Simulation summary

[r²SCAN+rVV10] VPS₄ in C2/m, monoclinic: formation enthalpy = -0.6 eV per atom
[r²SCAN] RhMn₀.₂₅Al₀.₇₅ in Pm3̄m, cubic, substitutionally disordered alloy: formation enthalpy = -1.0 eV per atom
[r²SCAN] Co₂Mn₀.₇₅Nb₀.₂₅Ga in Fm3̄m, cubic, substitutionally disordered alloy: formation enthalpy = -0.3 eV per atom
[r²SCAN+rVV10] AsSeBr in P2₁/m, monoclinic: formation enthalpy = -0.3 eV per atom